Computed values

[ωB97X-D3(BJ)] gaseous WO, name: tungsten monoxide (remark: a ground state's spin is unsure): W-O internuclear distance = 1.650 Å
[one-shot HSE06 on r2SCAN+rVV10 orbitals and geometries] unsupported 5-cation-layer HfO₂ (101) slab cleaved from the tetragonal P42/nmc phase, orientation given for a 3.6 × 3.6 × 5.2 Å bulk cell, each surface carrying 1 adsorbed H₂O per 45 Å² (remark: not checked against measurements; sensitive to the arrangement of H; the k-mesh can miss a band edge): electron affinity E_vac − EC (bulk EC, avg. of both faces) = 1.59 eV
[r2SCAN+rVV10//rev-vdW-DF2] CH₃CNHCH* on Ir(111) (remark: the same calculation in rev-vdW-DF2 missed its lab check): formation energy taking CH₄(g), NH₃(g) and H₂(g) as reference states = 2.16 eV
[r2SCAN+rVV10 on rescaled rev-vdW-DF2 geometries] substitutional C at the Ir site 3.5 Å below the Si-terminated IrSi(011) surface, lattice constants ordered b < a < c, carbon displaced from the site upon relaxation (remark: the same calculation in rev-vdW-DF2 missed its lab check on pure metals; a whole plane shifted sideways, so it may depend on the slab's size): substitution energy of C for Ir (C referenced to gas-phase CH₄ minus 2 H₂, Ir to solid Ir) = 4.49 eV
[rev-vdW-DF2] SiI3 adsorbed on Si-terminated ZrSi2(021) (axes c < a < b) (remark: this method missed its lab check; some starts fell apart, so it may be short-lived): formation energy taking HI(g), SiH₄(g) and H₂(g) as reference states = -3.58 eV
[DFT (r2SCAN)] amorphous InGaZnO_x (In/Ga/Zn molar ratio 2/3/1), O atom (bonded to 1 In and 2 Ga; 2.79 Å from the defect) at an O vacancy holding one H (charge +1; as H on metal; the missing O was bonded to 2 In and 1 Ga; nearest metals Ga at 1.7 Å, In at 2.1 Å, In at 3.3 Å, In at 3.5 Å and Ga at 3.6 Å) (remark: such values missed their lab check; a learned potential made the glass): ¹⁷O NMR quadrupolar coupling parameter C_Q = 5.40 MHz, EFG tensor asymmetry = 0.72
[r2SCAN+rVV10] OH-terminated amorphous InGaZnO₄ (6.9 OH nm⁻²), full inhibitor layer of (dimethylamino)trimethylsilane (bound by SiMe3(NMe2) + H* → SiC3H9* + C2H7N), lateral cell area 1.16 nm², 3.4 molecules per square nanometre (remark: one patch of a glass that a learned potential made; the slab has a lower form): mean interatomic distance of the Si-O bonds to the surface = 1.65 Å, average Bader partial charge of the largest surface-bound fragment of a molecule = 0.84 e, Δμ per cell vs. the uninhibited surface (positive for positive end outward) = 0.00 e Å
[r2SCAN-D4//ωB97X-D3(BJ)] gas-phase ion-pair process e⁻ + BH(NH₂) → BH⁺ + NH₂⁻ + e⁻ (remark: not checked against measurements): thermodynamic threshold energy at 0 K = 14.24 eV
[ωB97X-D3(BJ)] gaseous ZrCl3(NC4H8), name: trichloro(pyrrolidino)zirconium: zero-point energy EZP = 3.366 eV
[DFT (r2SCAN)] L12 Al3Sc(111) / 1 atomic plane of rock-salt TiN(001) / L12 Al3Sc(111) junction, stacked bottom to top, 3:10:3 surface unit cells, max. strain 2.3%, parallel close-packed directions, aligned electrodes (remark: this method missed its lab check; an idealized interface): work of adhesion between the TiN and the upper Al₃Sc = 1.65 J/m2
[LAK on r2SCAN geometries] tetragonal SnO₂ (P42/mnm) with 6.25% of the Sn atoms replaced by As (1.7×10²¹ cm⁻³), neutral dopants arranged periodically, fixed undoped r2SCAN cell, without spin-orbit interaction (remark: the same calculation in HSE06 missed its lab check): calculated band-gap change ΔEg for jellium electron doping of the pure host to the same carrier concentration = -0.004 eV, increase in the optical gap ΔEg,opt (undoped host, equal electron density in jellium) = 1.777 eV, conductivity effective mass of the undoped host with an equal electron concentration in jellium = 0.453 m0, bare plasma energy of the jellium-doped host at the same electron density = 2.29 eV
[r2SCAN+rVV10//rev-vdW-DF2] CCC* on Mo(110) (remark: the same calculation in rev-vdW-DF2 missed its lab check): formation energy with CH₄(g) and H₂(g) as reference states = 3.59 eV